Computed values

Compound & Case & Method & Remark & Result \\
\hline
α-cristobalite SiO$_2$(101) with a surface F concentration of 4.9 × 10¹⁴ atoms/cm² & etch step (*O)2SiF2 + CF2(g) → (*O)SiF2-CF2-*O (CF2 inserting into the Si-O back bond; once the site has reacted with 1 HF), computational cell spanning 1.63 nm² in the surface plane & RPBE//r²SCAN+rVV10 & r2SCAN+rVV10 missed its lab check on barriers & E$_a$ (from the adsorbed state) 0.71 eV; transition-state energy minus the sum of the isolated reactant energies 0.79 eV; backward barrier 0.96 eV; overall energy barrier (largest rise from any state to a later one) 0.79 eV \\
otherwise H-covered Si(001) with a (2×1) reconstruction & reaction SiH2Cl2(g) → SiH2Cl* + Cl* (dissociative adsorption) at the two atoms of one dimer (bare Si and bare Si), cell cross-section 2.36 nm² parallel to the surface & HSE06-D3(BJ)//r²SCAN+rVV10 with a CCSD(T) cluster correction & r2SCAN+rVV10 missed its lab check on barriers & E$_a$ from the adsorbed state 0.12 eV; ΔE‡ measured from the infinitely separated reactants -0.27 eV; reverse activation barrier E$_a$(rev) 2.16 eV; overall energy barrier (largest rise from any state to a later one) 0.12 eV \\